The (001) face of MgV10Cu7 (space group Amm2, orthorhombic) was studied in RPBE (remark: on the MgCu side of (001), C nearest to Cu, O to Mg), where its DFT-RPBE CO2 dissociation barrier starting from the gas-phase molecule equals 0.21 eV. Within RPBE, the (112) surface of BaRhPdInPb (space group P4/nmm) (remark: on (112), with the saddle 0.24 eV below the gas) is found to have a DFT-RPBE CO2 dissociation barrier starting from the gas-phase molecule of 0.00 eV.